First-principles data

formula	symmetry	method	mean atomic volume [Å³ per atom]
CuGaSeS	Cc	HSE06	20
Na₂Mg₅InSn₂	I4/mmm	r²SCAN	26
Pd5GaAl2	I4/mmm	r²SCAN	14
HgZnTe2	P-4m2	GGA-PBEsol	31